Computed values

formula	space group	case	theory	remark	result
AlSc	Pm-3m, #221	K incorporated on the Al sublattice	RPBE on r²SCAN geometries	not checked against measurements	K impurity formation energy, referenced to bulk K and bulk Al 4.36 eV
zirconium disilicide (ZrSi$_2$)	Cmcm, #63	Re incorporated on the Zr sublattice	RPBE on r²SCAN geometries	not checked against measurements	Re impurity formation energy, referenced to bulk Re and bulk Zr 3.21 eV
molybdenum phosphide (MoP)	P-6m2, #187	Nb incorporated on the Mo sublattice	RPBE on r²SCAN geometries	not checked against measurements	Nb impurity formation energy, referenced to bulk Nb and bulk Mo -0.58 eV
a-SiO$_2$ (low density) containing one interstitial La atom	-	q = +2, E$_F$ = E$_g$/2 above the VBM, average of the lowest-energy sites of all cells	DD-PBE0 on r²SCAN geometries	not checked against measurements; the glass is a bond-switching model	solution energy referenced to the isolated La atom -5.23 eV
divanadium nitride (V$_2$N)	P-31m, #162	Bi incorporated on the N sublattice, lowest-energy inequivalent site	PBEsol on r²SCAN geometries	not checked against measurements	dissolution energy of Bi with bulk Bi and N$_2$ as reference states 11.01 eV
rhodium aluminide (RhAl)	Pm-3m, #221	Re incorporated on the Al sublattice, element-rich limits at μ$_i$ = μ$_i$(pure element) or where a vacancy formation energy reaches zero, other compounds neglected	RPBE on r²SCAN geometries	not checked against measurements	heat of solution of bulk rhenium at the Rh-rich limit 2.17 eV; heat of solution of bulk rhenium at the Al-rich limit 3.76 eV
TiRu	Pm-3m, #221	Si incorporated on the Ti sublattice, element-rich limits at μ$_i$ = μ$_i$(pure element) or where a vacancy formation energy reaches zero, other compounds neglected	r2SCAN	not checked against measurements	heat of solution of bulk silicon at the Ru-rich limit -1.86 eV; heat of solution of bulk silicon at the Ti-rich limit -0.16 eV
ruthenium monosilicide (RuSi)	Pm-3m, #221	La incorporated on the Ru sublattice	r2SCAN	not checked against measurements	La impurity formation energy, referenced to bulk La and bulk Ru 6.50 eV
rhodium silicide (RhSi)	Pnma, #62	Al incorporated on the Rh sublattice, element-rich limits at μ$_i$ = μ$_i$(pure element) or where a vacancy formation energy reaches zero, other compounds neglected	r2SCAN	not checked against measurements	heat of solution of bulk aluminum at the Rh-rich limit 1.74 eV; heat of solution of bulk aluminum at the Si-rich limit 0.05 eV
an extra Zn atom in amorphous Si2N2O	-	charge 0, mean over cells' lowest sites	r²SCAN+rVV10 on r²SCAN geometries	not checked against measurements; a learned potential made the glass; the guest binds to a flaw of the glass in some cells; the glass settled further in some cells	solution energy referenced to bulk Zn 0.68 eV; solution energy referenced to the isolated Zn atom -1.01 eV
one extra Ir atom in amorphous SiC:H containing 42% H	-	q = +1, E$_F$ = E$_g$/2 above the VBM, average of the lowest-energy sites of all cells	r2SCAN	not checked against measurements; the glass is a bond-switching model	solution energy referenced to bulk Ir 1.65 eV; solution energy referenced to the isolated Ir atom -5.46 eV
amorphous As$_2$Se$_3$ network	-	one CH4 molecule, deepest energy well in a single cell, centered 3.05 Å from the closest atom of the undisturbed matrix, with a closest contact of 2.98 Å between H and As	rev-vdW-DF2 on r²SCAN+rVV10 geometries	not checked against measurements; a learned potential made the glass	ΔE$_{sol}$ (free gas → dissolved state, negative if exothermic) -0.17 eV
Co interstitial in a-TeO$_2$	-	q = +1, E$_F$ = E$_g$/2 above the VBM, average of the lowest-energy sites of all cells	r2SCAN	not checked against measurements; a learned potential made the glass; charge or spin leaves the guest in some cells	solution energy referenced to bulk Co -0.06 eV; solution energy referenced to the isolated Co atom -4.69 eV
Ta	P42/mnm	C trapped at a vacancy, the lowest of the inequivalent Ta sites, C next to 7 Ta, host Ta displaced off the lattice sites, including the vacancy's formation, C taken from diamond	r²SCAN+rVV10 on rescaled r²SCAN geometries	not checked against measurements	solution energy E$_{sol}$ excluding zero-point energy 2.07 eV
Ta2N	P-31m	Ga on Ta's site, rich limits set by the pure elements or spontaneous vacancies, ignoring other compounds	PBEsol on r²SCAN geometries	not checked against measurements	heat of solution of bulk gallium at the Ta-rich limit 2.44 eV; heat of solution of bulk gallium at the N-rich limit 0.85 eV
palladium silicide (Pd$_2$Si)	P-62m, #189	Ni incorporated on the Si sublattice, lowest-energy inequivalent site	RPBE on r²SCAN geometries	not checked against measurements	Ni impurity formation energy, referenced to bulk Ni and bulk Si 1.88 eV